Computed values

Q: What does B3LYP-D4/C-PCM with no outer waters give for aqueous [Zn(C4H5O6)(H2O)4]⁺ (octahedral, singlet, ligand bound by 1 alcohol OH and 1 carboxyl O, protonated at alcohol O, carboxyl O and coordinated alcohol O; ligand, in any protonation state: L-tartrate)?
A: The Zn–O(carboxyl) distance is 2.044 Å, the bond length from Zn to the ligand's alcohol OH is 2.189 Å, the shortest Zn–OH2 bond length is 2.109 Å and the longest Zn–water bond distance is 2.151 Å.